First-principles data

Task: estimate the r2SCAN+D3(BJ)-ATM+SOC result for Sc incorporated on the Ca sublattice (Sc$_\text{Ca}$) in tetragonal CaCuO$_{2}$ [No. 123] (1 in 8).
Answer: DOS within ~0.4 eV of E$_{F}$ 0.162 states/eV per atom

Task: estimate the TASK result for Ti incorporated on the Al sublattice (Ti$_\text{Al}$) (site 1 of 2) in monoclinic InAl$_{2}$As$_{3}$ [No. 9] (1 in 12).
Answer: total spin moment m$_{s}$ of the cell 1 μB and largest single-site spin moment (m$_{max}$) 0.998 μB

Task: estimate the WC result for the (10$\bar{1}$0) surface plane of trigonal RuIr [No. 164] (7.0 Å film).
Answer: vacuum work function 5.24 eV

Task: estimate the SCAN+rVV10 result for the (10$\bar{1}$1) surface plane of rhombohedral Sr$_{4}$Pt$_{2}$Au [No. 166] (8.8 Å film).
Answer: DOS within ~0.2 eV of E$_{F}$ 0.694 states/eV per atom